{"formula": "Pb2SnHgTe4", "sg": "R-3m, no. 166", "xc": "OFR2", "remark": "doubtful: it includes the strain energy of another functional's geometry", "formation energy [eV/atom]": -0.29}